r2SCAN predicts that B6PAs3Sb2 (P3m1) has an electron effective mass of 0.35 m0.
r2SCAN gives V5Zn (Cmmm) a density of 6.654 g/cm³, an average nearest-neighbor distance of 2.497 Å, a lattice parameter along the a axis of 4.321 Å, a unit-cell edge length b of 12.13 Å, a length of lattice vector c of 3.048 Å and an average distance from the Zn site to its 14 nearest neighbors of 2.781 Å.
r2SCAN+SOC gives titanium tritelluride (TiTe3) (P4/mmm) a magnetic moment per atom of 0.5 μ_B/atom.
PBEsol predicts that Ga2Si2O7 (C2/m) has a ⟨ε_∞⟩ of 3.463 and a static refractive index n(0) averaged over directions of 1.861.
SevenNet-l3i5 (machine-learned potential) predicts that PdMn7 (Fm-3m) has an average volume per atom of 11 Å³ per atom.
r2SCAN gives PbCd3Se3Te (Pmm2) (+1.5% biaxial strain in the (010) plane) a lattice parameter along the a axis of 4.546 Å, a unit-cell edge length b of 8.988 Å, a length of lattice vector c of 6.537 Å, a density of 5.651 g/cm³, an average nearest-neighbor distance of 2.724 Å and a minimum distance from Se to its nearest neighbors of 2.659 Å.
SevenNet-0 (machine-learned potential) predicts that CsCd2GaSe4 (I-42m) has a compression modulus of 32 GPa.
r2SCAN+SOC gives ordered Ir3Si0.5Ge0.5 (I-42m) (+1.5% uniaxial strain along [001]) a DOS near E_F (about ±0.2 eV) of 0.539 states/eV per atom, an E(ε) − E(0) of 3.511 meV per atom and a tension-positive uniaxial stress of 5.301 GPa.
PBEsol gives BaAlAu2Ga (I-4m2) a compression modulus of 71 GPa.
BEEF-vdW predicts that Ti3Sn (Pm-3m) (+1.6% biaxial strain in the (001) plane) has a lowest ω_opt(Γ) (< 0 if imaginary) of 147.0 cm^-1.
MACE-MPA-0 (machine-learned potential) gives TiAu2 (I4/mmm) (+0.8% uniaxial strain along [100]) a lowest ω_opt(Γ) (< 0 if imaginary) of 112.4 cm^-1.
r2SCAN+SOC gives BaPtZnGe2 (I-4m2) a formation energy of -0.6 eV atom⁻¹.
EV93 predicts that Na2SnGeCl6 (R3) (remark: doubtful) has an electron effective mass of 0.93 m0.
HSE06 predicts that SnSi2O6 (Ima2) (remark: without LO-TO splitting) has a top zone-centre optical mode of 1169 cm^-1.
PBEsol gives cadmium(II) selenide (CdSe) (Fm-3m) (-2.4% biaxial strain in the (110) plane) a DOS near E_F (about ±0.2 eV) of 0.279 states/eV per atom, an avg. Fermi velocity v_F of 4.333 10⁵ m/s, an E(ε) − E(0) of 9.618 meV per atom and an avg. in-plane stress (+ = tension) of -3.014 GPa.
r2SCAN+D3(BJ)-ATM predicts that In2GaAl2P5 (I-4m2) (remark: doubtful: it includes the strain energy of another functional's geometry) has a formation energy of -0.5 eV atom⁻¹.
PBEsol gives Cd3Hg3Se5Te (P3m1) an isotropic shear modulus μ (Hill approximation) of 14.37 GPa, an aggregate Young's modulus Y (VRH) of 39.30 GPa, a second-order elastic constant C11 of 73.80 GPa, a second-order elastic constant C12 of 40.21 GPa, a second-order elastic constant C13 of 35.05 GPa and a second-order elastic constant C33 of 77.98 GPa.
r2SCAN predicts that akimotoite (magnesium metasilicate) (+1.5% uniaxial strain along [1-100]) has an avg. transverse strain ε_T of -0.348 %.
r2SCAN+rVV10 gives Sr2Sb2O2S3 (C2/m) an average volume per atom of 22 Å³ per atom.
PBEsol gives TaRhPt (Imm2) a formation energy of -0.6 eV atom⁻¹.
PBEsol gives CuHfP2 (P4/nmm) a formation energy of -0.8 eV atom⁻¹.
PBEsol predicts that Sr2Hf3O8 (C2/m) (at 3 GPa) has a static dielectric constant ε_0 of 14.
r2SCAN predicts that Ca2Ir2GaSi (P4mm) has an electrical resistivity at 300 K of 35 μΩ·cm.
r2SCAN gives AuAlS2 (I-42d) a formation energy of -0.7 eV atom⁻¹.